DFT-PBEsol run on Mo2 S6 W1, neutral W vacancy in a sheet, 36-atom cell finished: valence band maximum below the vacuum level = 5.61 eV
PBE+rVV10L run on IrCuAl2 in Cmme, (110) surface, 8.7 Å film finished: vacuum work function = 4.79 eV
PET-OMat-S (machine-learned potential) run on Li1 Na1 S2 in C2/m finished: frequency of the lowest Γ-point optical mode (negative values denote imaginary frequencies) = 68.89 1/cm
PW91 run on Ag1 Co2 Cu1 in Cm, (010) facet, 7.7 Å film finished: vacuum work function = 4.29 eV
PW91 run on C3 Nb1 Ta2 in C2/m, substitutional W impurity at the Nb site, 1 in 5 finished: density of states within about 0.4 eV of the Fermi energy = 0.345 states/eV per atom
MACE-MPA-0 (machine-learned potential) run on ZrFe6Si5Ge in P-6m2 (remark: not the ground state) finished: G_VRH = 101.5 GPa, modulus of elasticity (Hill average) = 252.3 GPa, highest Γ-point phonon frequency of the simulation cell = 414.8 1/cm, mixing energy relative to ZrFe6Ge6 and ZrFe6Si6 in the P6/mmm structure = -0.161 meV atom⁻¹, ν (Hill average) = 0.243, polycrystalline P-wave velocity = 6.777 km s⁻¹
revPBE run on Al1 Ga4 P5 in Imm2 finished: calculated lowest direct bandgap = 1.852 eV
PET-OMat-S (machine-learned potential) run on Co2 Hf1 Si2 in I4/mmm, (100) facet, 3.7 Å film finished: surface energy per unit area = 2.25 J/m²
DFT-r2SCAN run on B1 Ga2 In1 P4 in Pmm2, substitutional Zn impurity at the Ga site (site 2 of 2), 25% Zn finished: unit cell dimension a = 3.671 Å, lattice constant b = 3.697 Å, unit-cell edge length c = 11.16 Å, average bond length at the dopant site (4 nearest neighbors) = 2.313 Å, relative change in mean atomic volume = -0.893 %
SevenNet-0+D3(BJ) (machine-learned potential) run on Al2 Cl1 P1 in Pmn21, two-dimensional (2D) nanosheet, 1 layer finished: cleavage energy Ecl = 0.14 J/m²
PBE+D3(BJ) run on Cd2AsPTe6 in Cm finished: mean P–neighbor distance (4 nearest neighbors) = 2.443 Å, mean As–neighbor distance (4 nearest neighbors) = 2.532 Å
DFT-PBEsol run on Cl6 Hf1 K1 Rb1 in F-43m finished: atomic volume = 27.3 Å^3/atom